{"formula": "tetragonal Hf2RuAu3", "sg": "P4mm", "xc": "r2SCAN meta-GGA", "states at Fermi level with spin-orbit coupling [per eV per atom]": 0.20}
{"formula": "ThSF2", "sg": "Pmmn", "xc": "HSE06 hybrid DFT", "calculated least direct gap [eV]": 4.01, "calculated band gap with spin-orbit coupling [eV]": 4.04, "calculated least direct gap with spin-orbit coupling [eV]": 4.04}
{"formula": "Bi2CmO4At", "sg": "P4/mmm", "xc": "r2SCAN meta-GGA", "formation energy [eV per atom]": -1.94}
{"formula": "tetragonal RaAgO2", "sg": "P4/mmm", "xc": "r2SCAN meta-GGA", "electrons per atom (filled shells, Ag 4d)": 9.4, "band centre from the Fermi level (filled shells, Ag 4d) [eV]": -4.08, "electrons per atom (filled shells, O 2p)": 5.2, "band centre from the Fermi level (filled shells, O 2p) [eV]": -2.09}